At the AMSET without the carriers' screening of phonons (r2SCAN's bands fitted to HSE06's, with spin-orbit coupling) level, Al1 Sb1 Te1 Zn1 [R3m] shows a Seebeck coefficient with 10¹⁹ electrons per cm³ at 600 K by AMSET of -261 μV/K, a rate at which polar phonons scatter electrons in the pure crystal at 600 K of 32.6 per ps, a share of polar phonons in the pure crystal's scattering of electrons at 600 K of 89 % and a conductivity with 10¹⁹ electrons per cm³ at 600 K by AMSET of 219 S/cm.
According to AMSET without the carriers' screening of phonons (r2SCAN's bands fitted to HSE06's, with spin-orbit coupling), Ag2MgGeTe4 [I-4] has a Seebeck coefficient with 10¹⁹ electrons per cm³ at 600 K by AMSET of -317 μV/K and a rate at which polar phonons scatter electrons in the pure crystal at 600 K of 45.3 per ps.
According to AMSET without the carriers' screening of phonons (r2SCAN's bands fitted to HSE06's, with spin-orbit coupling), Ga4 Ge1 Sb2 Se1 [I-42m] has a Seebeck coefficient with 10¹⁹ electrons per cm³ at 600 K by AMSET of -220 μV/K, a rate at which polar phonons scatter electrons in the pure crystal at 600 K of 16.5 per ps and a share of polar phonons in the pure crystal's scattering of electrons at 600 K of 87 %.
At the AMSET without the carriers' screening of phonons (r2SCAN's bands fitted to HSE06's, with spin-orbit coupling) level, B1 Cu2 Ga1 Se4 [I-4] shows a Seebeck coefficient with 10¹⁹ electrons per cm³ at 600 K by AMSET of -172 μV/K, a rate at which polar phonons scatter electrons in the pure crystal at 600 K of 27.1 per ps, a share of polar phonons in the pure crystal's scattering of electrons at 600 K of 90 % and a conductivity with 10¹⁹ electrons per cm³ at 600 K by AMSET of 287 S/cm.